First-principles data

zinc-blende GaP (space group #216), complex formed by Mg substituting for Ga and Cd substituting for Ga, energetically preferred configuration in each charge state by r2SCAN meta-GGA (remark: not checked against measurements) → relaxation volume of the defect with charge -1, electron chemical potential at the VBM 16.0 Å^3, relaxation volume for q = -1, EF at the CBM 19.0 Å^3, lower bound over defect orientations of the formation energy change per unit tensile biaxial strain in the (001) plane, charge -1, Fermi level at VBM -123 meV/%, maximum dE_f/dε over defect orientations for biaxial tensile strain in the (001) plane, q = -1, EF at the VBM -57 meV/%, lowest slope of formation energy vs. tensile strain among defect orientations, uniaxial stress along [110], charge -1, Fermi level at the valence band maximum -71 meV/%, max. dE_f/dε over orientations (uniaxial stress ∥ [110], tensile ε > 0, q = -1, EF = E_VBM) 15 meV/%
aqueous cleavage of the Si-C bond of SiF3-CH=CH2 (a cluster model of a low-k film, as made or after a plasma) by acid hydrolysis with H3O⁺, explicit solvation by 3 further H2O, 1 mol dm⁻³ etchant, associative mechanism as an alternative to the lowest route found by LC-ωPBE-D3(BJ)/SMD//B3LYP-D4 (remark: this method missed its lab check; probably too high, as the hydronium must stay beside the bond) → ΔG‡ at 25 °C (maximum rise in G from the reactants or any prior minimum) 148.8 kJ mol⁻¹
W(110), with half a layer of O in threefold hollows (2×1), surface W atom (bonded to 2 O and 10 W, and to Cl of the adsorbate; 1.1 Å below the adsorbate-free surface's top heavy atom) beside reacted MoO2Cl2 (split into ClMoO2 (on W) and Cl (on W)), coverage 0.88 per nm² by r²SCAN ΔSCF on r²SCAN+rVV10 geometries (remark: its lab check passed, but had no case like this; other products may be lower) → BE(W 4f7/2) relative to the Fermi edge with single-line experimental calibration 31.94 eV, W 4f7/2 BE shift from the substrate signal 0.55 eV, W 4f7/2 initial-state shift vs. the substrate line 0.63 eV, ΔBE_final(W 4f7/2) vs. substrate peak -0.08 eV
OH-covered a-HfO2 with 6.7 OH sites per nm², reaction O-H* + Si2Cl6 → O-Si(SiCl3)Cl2* + HCl (first ligand exchange; SiCl3 = trichlorosilyl), computational cell spanning 1.19 nm^2 by r²SCAN+rVV10 (remark: one patch of a glass that a learned potential made; other bonds change too; the saddle covers only part of the step) → calculated transition-state bandgap of the thin slab with surface states included 4.29 eV
near-interface Si dangling bond backed by three Si, Al2O3 on Si(001), 0.5 Å into the Si from interface 2, the lower (001) face of Si against Al2O3, total charge 0, reaction: among the atoms of Si-Cl + H2O, a step that breaks Si-Cl, Al-O and O-H and forms Si-O, Al-Cl and O-H by RPBE (remark: one path at one site in one model; a more direct path may be much lower; not checked against measurements) → energy of the transition state with respect to a lone neutral passivated site and a free H2O molecule 1.35 eV
monoclinic ZrO2 (space group P21/c), Ti on Zr's site next to interstitial F, charge -2, spin 1/2, about C1 symmetry by HSE06 hybrid DFT → integrated spin density summed over all F sites 0.00 electrons, integrated spin density summed over all O sites 0.07 electrons, integrated spin density summed over all Ti sites 0.90 electrons, integrated spin density summed over all Zr sites 0.02 electrons
cubic diamond (C), complex formed by Be on a lattice site and Be on a lattice site, charge 0, spin 1, about C3v symmetry, nucleus: C with 4 C at 1.54 Å, 2.45 Å from the atom with the most spin, mean of 6 alike by DD-PBE0 on HSE06 geometries → ¹³C Fermi contact term a 6.40 MHz, b(¹³C) (where A∥ = a + 2b) 2.03 MHz, net spin within the atom's Voronoi cell 0.028 electrons
beta-Ga2O3 (space group #12), complex formed by Zn substituting for Ga and Al substituting for Ga, charge +1, spin 1, on the Ga site with 4 O at a mean 1.84 Å and the Ga site with 6 O at a mean 2.00 Å, about C1 symmetry, nucleus: Ga with 4 O at 1.82 to 1.92 Å, 1.92 Å from the atom with the most spin by r²SCAN on HSE06 geometries → e²qQ/h for ⁶⁹Ga 27.6 MHz, net spin within the atom's Voronoi cell -0.006 electrons